First-principles data

## lutetium magnesium aluminum carbide (LuMgAlC₂) [P3m1]
r2SCAN results
volume: 13 Å³ per atom